DFT results

Sc3C2 [R-3m]
functional: HSE06
remark: doubtful: it includes the strain energy of another functional's geometry
relative energy vs. the P-3m1 polymorph: 8.00 meV atom⁻¹

CsK2Br3 [Immm, #71]
functional: rSCAN
remark: doubtful: it includes the strain energy of another functional's geometry
relative energy vs. the P-3m1 polymorph: 10.31 meV atom⁻¹

La2O3 [R-3]
functional: HSE06
remark: doubtful: it includes the strain energy of another functional's geometry
relative energy vs. the P-3m1 polymorph: 82.37 meV atom⁻¹

tetragonal GeP [I4mm, #107]
functional: LDA (VWN)
remark: doubtful: it includes the strain energy of another functional's geometry
relative energy vs. the P-3m1 polymorph: -22.46 meV atom⁻¹

ScAgTe2 [P-4m2]
functional: LDA (VWN)
remark: doubtful: it includes the strain energy of another functional's geometry
relative energy vs. the P-3m1 polymorph: 75.01 meV atom⁻¹

Hf2N [I41/amd, #141]
functional: r²SCAN
relative energy vs. the P-3m1 polymorph: 42.53 meV atom⁻¹